Computed values

According to r²SCAN, GaCuRhTa(110) (space group F-43m) (8.6 Å thick layer) has an average nearest-neighbor distance of 2.555 Å, a film thickness t from the outermost nuclear positions of 7.360 Å and a smallest interatomic separation of 2.489 Å.